diamond cubic elemental silicon, substitutional Tl atom, charge 0, spin 1/2, about C3v symmetry by r2SCAN on HSE06 geometries (remark: probably depends on the cell's size) => total silicon spin population 0.93 electrons, total thallium spin population 0.07 electrons